{"compound": "Pb2CdTeO6", "space_group": "R-3, no. 148", "method": "HSE06", "magnetic moment [μB/atom]": 0.00}
{"compound": "SrCu", "space_group": "P63/mmc, no. 194", "method": "rev-vdW-DF2", "magnetic moment [μB/atom]": 0.00}
{"compound": "InPb", "space_group": "R-3m, no. 166", "method": "r²SCAN", "magnetic moment [μB/atom]": 0.00}
{"compound": "MgInGaS4", "space_group": "I-4, no. 82", "method": "r2SCAN+rVV10", "magnetic moment [μB/atom]": 0.00}
{"compound": "Zn17V6O32", "space_group": "P-1", "method": "r²SCAN", "magnetic moment [μB/atom]": 0.00}
{"compound": "PbNb2CCl2", "space_group": "P-3m1, no. 164", "method": "r2SCAN+rVV10", "magnetic moment [μB/atom]": 0.00}
{"compound": "CaHSeI", "space_group": "C2/m", "method": "r2SCAN+rVV10", "magnetic moment [μB/atom]": 0.00}
{"compound": "ScTaRh2", "space_group": "Fm-3m", "method": "r²SCAN", "magnetic moment [μB/atom]": 0.00}
{"compound": "Mg4H7F", "space_group": "Cm, no. 8", "method": "HSE06", "magnetic moment [μB/atom]": 0.00}
{"compound": "SrGeN2", "space_group": "R-3m", "method": "r2SCAN+rVV10", "magnetic moment [μB/atom]": 0.00}
{"compound": "LuOCl", "space_group": "P4/nmm", "method": "optB86b-vdW", "magnetic moment [μB/atom]": 0.00}
{"compound": "Ac2O2Te", "space_group": "I4/mmm", "method": "r2SCAN+rVV10", "magnetic moment [μB/atom]": 0.00}
{"compound": "MgTiO(PO4)F", "space_group": "P212121, no. 19", "method": "PBEsol", "magnetic moment [μB/atom]": 0.00}
{"compound": "MoRu2B5", "space_group": "P-6m2, no. 187", "method": "r²SCAN", "magnetic moment [μB/atom]": 0.00}
{"compound": "Tl2SrS2", "space_group": "R-3m, no. 166", "method": "optB86b-vdW", "magnetic moment [μB/atom]": 0.00}
{"compound": "BaTl2Bi2S2", "space_group": "R-3m, no. 166", "method": "r2SCAN+rVV10", "magnetic moment [μB/atom]": 0.00}
{"compound": "Co8S9Cl60", "space_group": "P3, no. 143", "method": "r²SCAN", "magnetic moment [μB/atom]": 0.00}
{"compound": "TaNbNF7", "space_group": "Ima2", "method": "r2SCAN+D4", "magnetic moment [μB/atom]": 0.00}
{"compound": "KLiTiO3", "space_group": "C2/c, no. 15", "method": "HSE06", "magnetic moment [μB/atom]": 0.00}
{"compound": "KNiIn8", "space_group": "Fm-3m, no. 225", "method": "r²SCAN", "magnetic moment [μB/atom]": 0.00}
{"compound": "Ba3CaBr8", "space_group": "P-43m, no. 215", "method": "r2SCAN+rVV10", "magnetic moment [μB/atom]": 0.00}
{"compound": "NaGaAs", "space_group": "P4/nmm, no. 129", "method": "r²SCAN", "magnetic moment [μB/atom]": 0.00}
{"compound": "LaZnAl", "space_group": "Imma, no. 74", "method": "r2SCAN+rVV10", "magnetic moment [μB/atom]": 0.00}
{"compound": "CaAlTaO5", "space_group": "C2/c, no. 15", "method": "r²SCAN", "magnetic moment [μB/atom]": 0.00}
{"compound": "LiC5O4N2H3·H2O", "space_group": "P1", "method": "r2SCAN+rVV10", "magnetic moment [μB/atom]": 0.00}
{"compound": "Bi2Se3", "space_group": "Fddd, no. 70", "method": "r2SCAN+rVV10", "magnetic moment [μB/atom]": 0.00}
{"compound": "CuGa2Se3I", "space_group": "Cm, no. 8", "method": "r2SCAN+rVV10", "magnetic moment [μB/atom]": 0.00}
{"compound": "RbAuTe", "space_group": "P-6m2", "method": "r2SCAN+rVV10", "magnetic moment [μB/atom]": 0.00}
{"compound": "CeMg2Si2-type BaPd2As2", "method": "r2SCAN+rVV10", "magnetic moment [μB/atom]": 0.00}
{"compound": "MoO3", "space_group": "Pc, no. 7", "method": "r2SCAN+rVV10", "magnetic moment [μB/atom]": 0.00}
{"compound": "Li4Mg2AlSi", "space_group": "P-4m2, no. 115", "method": "r²SCAN", "magnetic moment [μB/atom]": 0.00}
{"compound": "Ba4Ti3SnO12", "space_group": "R3m", "method": "r2SCAN+rVV10", "magnetic moment [μB/atom]": 0.00}